First-principles data

Calculations on monoclinic Fe₂PdMn₆ [C2/m] (+1.6% biaxial strain in the (001) plane) with TM (remark: not the ground state; doubtful) yield a magnetic moment of 0.46 μB per atom.
With DFT (r2SCAN), we obtain for tetragonal GdAgOSe [P4/nmm] (on the lattice of LaAgOSe) a magnetic moment of 1.75 μB per atom.
Calculations on monoclinic CoPd₂ [C2/m] (spins alternating (010) planes) with HSE12s yield a magnetic moment of 0.00 μB per atom.
Calculations on Mg4CeNdSi4 [I4/mmm] (+2.25% shear strain between [110] and [001]) with DFT-PBEsol yield a magnetic moment of 0.41 μB per atom.
Calculations on Co4Ni3Cu [P2/m] (-1% uniaxial strain along [010]) with DFT-PBEsol yield a magnetic moment of 1.04 μB per atom.
With DFT (LDA), we obtain for Pt4Co4Al [I4/mmm] a magnetic moment of 0.78 μB per atom.
With mBEEF, we obtain for orthorhombic MnPt₇ [Cmmm] (+1.5% biaxial strain in the (001) plane) a magnetic moment of 0.59 μB per atom.
With optB88-vdW, we obtain for rhombohedral VTiNbS₆ [R3] a magnetic moment of 0.13 μB per atom.
With DFT (LDA), we obtain for trigonal VSn₃SSe₇ [P3m1] a magnetic moment of 0.10 μB per atom.
With DFT-PBEsol, we obtain for CrTi2Te4 [C2/m] (spins 120° spiral) a magnetic moment of 0.00 μB per atom.
Calculations on VPd3 [Pm-3m] with PBEsol+SOC yield a magnetic moment of 0.31 μB per atom.
Calculations on rhombohedral Mg₅Ni₃O₈ [R-3m] (spins parallel) with HLE16 yield a magnetic moment of 0.38 μB per atom.
With DFT-PBEsol, we obtain for rhombohedral VSi₃C₄ [R3m] (on the lattice of NbSi3C4) a magnetic moment of 0.10 μB per atom.
Calculations on tetragonal CoPt₁₂Pd₃ [P4/mmm] with DFT (r2SCAN) yield a magnetic moment of 0.33 μB per atom.
Calculations on tetragonal Co₄Pd [I4/mmm] (+1.5% biaxial strain in the (100) plane, other dimensions held) with DFT-PBEsol yield a magnetic moment of 1.45 μB per atom.
Calculations on tetragonal Al₄MnCu [P4/mmm] (on the lattice of Ti4MnCu) with optB86b-vdW yield a magnetic moment of 0.27 μB per atom.